substitutional N on an O site near the amorphous SiO2/amorphous InGaZnO4 interface (at a depth of 0.8 Å in amorphous InGaZnO4 from interface 1, with 1 Ga, 1 In and 1 Si nearest neighbors) was studied in HISS (remark: one site in one model; a metastable level in HSE06; includes a wider rearrangement of the stack; the same calculation in HSE06 missed its lab check), where its thermodynamic transition level ε(+1/0) relative to the valence band maximum of amorphous InGaZnO4 equals 2.10 eV.